DFT results

La/H co-substituted polar orthorhombic Hf0.5Zr0.5O2, La at 3.12% of the cation sublattice and H at 1.56% of the anion sublattice, fully relaxed at zero stress, one Zr16Hf15LaO63H special quasirandom structure, uniform switching path that exchanges the polar and spacer layers by r²SCAN (remark: not checked against measurements) => energy of the reversed state relative to the start, with the dopants left in place 14.1 meV per formula unit, spontaneous polarization (half the charge switched along c) 49.7 μC/cm²
cation-codoped polar orthorhombic ZrO2 containing Sc (3.12% of cation sites) and V (3.12% of cation sites), zero stress, single Zr30ScVO64 SQS, homogeneous polarization switching via the tetragonal phase by r2SCAN+rVV10 (remark: not checked against measurements) => energy of the reversed state relative to the start, with the dopants left in place -0.9 meV per formula unit, spontaneous polarization (half the charge switched along c) 48.9 μC/cm²
cation-codoped polar orthorhombic HfO2 containing Al (12.5% of cation sites) and W (6.25% of cation sites), zero stress, single Hf26Al4W2O64 SQS, homogeneous polarization switching via the tetragonal phase by GGA-PBEsol (remark: not checked against measurements; the tetragonal structure is distorted) => energy of the reversed state relative to the start, with the dopants left in place -14.2 meV per formula unit, spontaneous polarization (half the charge switched along c) 41.3 μC/cm²
polar orthorhombic (Pca21) HfO2 with N on 3.12% of the anion sites and F on 3.12% of the anion sites, stress-free, Hf32O60N2F2 cell, uniform polarization reversal with the polar and spacer layers swapping roles by r2SCAN+rVV10 (remark: not checked against measurements) => energy of the reversed state relative to the start, with the dopants left in place 52.6 meV per formula unit, spontaneous polarization (half the charge switched along c) 50.7 μC/cm²